Calculated properties

Task: estimate the optB88-vdW//rev-vdW-DF2 result for the reaction chd* → cyclo[CH2CHCHCHCHCH]* + H* on Rh(111) precovered with 1.9 acac per nm² (1.57 nm² cell, acac: acetylacetonate, chd: 1,3-cyclohexadiene) (remark: the same calculation in rev-vdW-DF2 missed its lab check on clean surfaces' barriers).
Answer: activation barrier from the adsorbed reactant 0.43 eV

Q: What does rev-vdW-DF2 give for the elementary step BH2OC(CH3)(CHC(CH3)(O))* → BHOC(CH3)(CHC(CH3)(O))* + H* over the Ir(111) slab (remark: this method missed its lab check; a lower, chelated state may have been missed; the barrier may be far too high, as the path may not begin at the reactant's lowest pose; an earlier saddle may be higher)?
A: The activation barrier from the adsorbed reactant is 0.33 eV.

Q: What does optB88-vdW//rev-vdW-DF2 give for CH3OH* → CH2OH* + H* on Ru(0001) at a precoverage of 1.3 COD per nm² (1.59 nm² cell, cod: 1,5-cyclooctadiene) (remark: the same calculation in rev-vdW-DF2 missed its lab check on clean surfaces' barriers)?
A: The activation barrier from the adsorbed reactant is 0.94 eV and the reverse activation barrier from the separately adsorbed products is 0.99 eV.